DFT results

compound, symmetry, system, functional, remark, electron effective mass [mₑ]
germanium monosulfide, -, "freestanding sheet, +1.6% uniaxial strain in its plane, at right angles to a shortest lattice vector", LDA, -, 0.18
SnTi3O8, P-4, -, r2SCAN, -, 1.83
cubic potassium borohydride, F-43m, -1% uniaxial strain along [110], r2SCAN, doubtful, 0.65
SnWO5, Pm, -1.6% biaxial strain in the (001) plane, r2SCAN, doubtful, 0.77